DFT results

| crystal | symmetry | case | theory | remark | result | measured |
|---|---|---|---|---|---|---|
| Pt8Cu3AgGa4 | Immm | at p = 2.5 GPa | PBEsol | - | mean atomic volume 14.0 A^3/atom | - |
| InAl4P4Sb | Imm2 | - | PBEsol | without LO-TO splitting | highest phonon wavenumber at q = 0 (without LO–TO splitting) 435 cm⁻¹ | - |
| C10H10O4S2 | P-1 | - | r2SCAN+D3(BJ) | - | harmonic mean of the directional hole effective masses 1.523 m_0 | - |
| AgCo4Ni3 | P3m1 | - | HSE06 | doubtful: the cell isn't fully relaxed | theoretical band-gap energy 0.00 eV | - |
| C3H6Te | P21/c | - | rVV10 | - | ΔE_f 0.01 eV atom⁻¹ | - |
| V6GaPt | Pm-3 | - | MACE-MPA-0 (machine-learned potential) | - | wavenumber of the lowest-lying optical phonon at the Brillouin zone centre (negative if imaginary) 86.53 cm⁻¹ | - |
| Al5PtNi2 | I4/mmm | - | PBEsol | - | mean atomic volume 13.2 A^3/atom | - |
| Mn4NiC2As | P-6m2 | +0.8% (11-20) biaxial strain | mBEEF | - | net spin moment 1.26 μB/atom | - |
| TaMo | Fd-3m | on the lattice of WMo | r2SCAN | - | density of electronic states g(E) within roughly 0.2 eV on either side of the Fermi level 0.641 states/eV per atom; Voigt–Reuss–Hill shear modulus 86.04 GPa; Hill Young's modulus E_H 235.1 GPa; C11 451.7 GPa; C12 213.7 GPa; C44 69.11 GPa | - |
| AgGaTeS | I212121 | - | HSE03 | - | theoretical min. direct gap 1.360 eV | - |
| Hf2NbTe6 | P-31m | P-31m ordering, 33% unlike pairs | MS-PBEl | - | density of electronic states g(E) within roughly 0.4 eV on either side of the Fermi level 0.438 states/eV per atom | - |
| Mg2SiO4 | P-3m1 | - | PBEsol | - | lattice constant a 5.940 Å; lattice parameter c 4.792 Å; ρ 3.192 g/cm3; mean NN distance 1.774 Å | Mg2SiO4 (forsterite, Pnma): density = 3.21 g/cm³ (given as specific gravity) |
| Mo3TaC2N2 | R-3m | - | PBEsol | - | theoretical band-gap energy 0.00 eV | - |
| CoCrS2Br2 | - | 2D sheet, uniaxial Δa/a_0 = +2%, with a the shortest lattice vector | HSE06 | - | IP 6.64 eV | - |
| Fe2Rh5Pt | I4/mmm | +3% (001) biaxial strain | optB86b-vdW | - | net spin moment 0.98 μB/atom | - |
| C2N2Te2 | P212121 | - | r2SCAN+D3(BJ) | doubtful | harmonic mean of the directional hole effective masses 2.872 m_0 | - |
| TaCrPt6 | P-6m2 | - | r2SCAN | doubtful: two programs disagree under PBEsol | mean NN distance 2.778 Å; lattice constant a 5.564 Å | - |
| BaPbO2 | P4/mmm | - | r2SCAN | - | B_0 86 GPa | - |
| Cu5Pt7 | P3m1 | - | EAM (force field) | - | Voigt–Reuss–Hill shear modulus 50.22 GPa; Hill Young's modulus E_H 138.2 GPa; C11 279.8 GPa; C12 183.9 GPa; C13 127.9 GPa; C33 244.1 GPa | - |
| Pb4Sn3S6Se | Cm | under uniaxial strain of -2% in the [010] direction | HSE06 | - | mean atomic volume 26.3 A^3/atom | - |
| TiWMn4 | F-43m | - | SevenNet-l3i5 (machine-learned potential) | - | wavenumber of the lowest-lying optical phonon at the Brillouin zone centre (negative if imaginary) 83.12 cm⁻¹ | - |
| CaCoZn3 | Pm-3m | on the lattice of BaCoZn3 | PBEsol | - | net spin moment 0.00 μB/atom | - |
| Ag2SiS3 | P21/c | under uniaxial strain of +1% in the [010] direction | CHGNet 0.3.0 (machine-learned potential) | - | mean atomic volume 22.4 A^3/atom | - |
| Pb2HfZrO6 | Fm-3m | keeping the Pb2HfTiO6 lattice | r2SCAN | - | CBM effective mass 0.27 m_0 | - |